First-principles data

r2SCAN meta-GGA predicts that Fe$_{Cr}$ in Cr1 Ga1 Ta1 (space group C2/m) (substituted fraction x = 1/12) (remark: doubtful) has a substitution energy of -1.30 eV.

HSE06 hybrid DFT predicts that Al$_{Mg}$ in Ag1 Cl3 Mg1 (space group P$\bar{3}$1m) (substituted fraction x = 1/6) (remark: doubtful: it includes the strain energy of another functional's geometry) has a substitution energy of 3.15 eV.

r2SCAN meta-GGA predicts that Cd substituting for Si in NiSi2 (space group Fm-3m) (1 in 32) (remark: doubtful) has a substitution energy of 0.68 eV.

SevenNet-l3i5 (machine-learned potential) predicts that Cl$_{Br}$ (next to 3 Mn) in Br4 Fe1 Mn1 (space group R$\bar{3}$m) (substituted fraction x = 1/16) (remark: doubtful: it includes the strain energy of another functional's geometry) has a substitution energy of -0.36 eV.